We ran PBE0-D3(BJ)//ωB97X-D3(BJ) on the gas-phase ion-pair formation e⁻ + Mg(NMe2)(OH) → Mg(OH)⁻ + NMe2⁺ (rearranged) + e⁻ (remark: not checked against measurements) and found that its thermochemical threshold at 0 K is 7.42 eV. When a Cl atom (bonded to 2 Hf of the surface) of reacted TaCl5 (split into Cl4Ta (on Hf and O) and Cl (on Hf)) on bare monoclinic HfO2(001) (coverage 0.95 per nm²) is calculated with r2SCAN on r2SCAN+rVV10 geometries (remark: the surface is metastable, as it has a lower form; other products may be lower), the Bader effective charge of chlorine in the ground state is -0.70 e, the Bader charge on core-ionised Cl, counting the hole's positive charge is 0.01 e and the increase in the adsorbate's Bader electron population with the core hole (an overestimate of the charge transfer) is 0.19.